Calculated properties

At the WC level, TiMoC2 (R3m) shows a DOS within ~0.2 eV of EF of 0.058 states/eV per atom.
At the HSE03 level, ScMo5 (P4/mmm) shows a DOS within ~0.4 eV of EF of 0.696 states/eV per atom.